At the r2SCAN level, Sr3GeO5 (P4/ncc) (temperature: 300) shows a max. principal κL (300 K, BTE, r2SCAN) of 2.46 W/mK, a κL (avg., isotopically pure, 300 K, r2SCAN-BTE) of 2.37 W/mK, a relative weight of four-phonon processes in the scattering of heat-conducting phonons at room temperature (r2SCAN Boltzmann transport) of 13.0 %, a phonon MFP at 50% of cumulative κL at room temperature from the Boltzmann transport equation with r2SCAN of 9.8 nm, a r2SCAN phonon thermal conductivity in the a direction at room temperature from Boltzmann transport theory of 2.46 W/mK and a κ_lat,b (300 K, BTE, r2SCAN) of 2.46 W/mK.

At the r2SCAN level, triclinic Ba4 Ga5 Mg5 Na5 Se20 Sr1 (P1) shows a largest squared coupling factor of the longitudinal thickness mode of 6.5 %, a highest longitudinal piezoelectric stress constant of 0.60 C/m2, a highest e31,f of a substrate-clamped film of 1.30 C/m2, a piezoelectric voltage coefficient g33 along the direction of its maximum of 238.7 mV m/N, a hydrostatic piezoelectric charge coefficient of 2.0 pC/N and a max. thickness-shear k² of 23.0 %.

At the r2SCAN level, the (041) face of orthorhombic Rh5Si3 (rhodium silicide) (Pbam) shows a surface energy γ of 1.97 J/m².

According to phonons at Γ and the response to a field (r2SCAN+rVV10), Ba4PdP2 (I-42d) (temperature: 600, bands: hse06, carriers: electrons, doping: 19) has an εs (AMSET input) of 27.0 and an effective polar optical phonon energy ħω_po of 22 meV.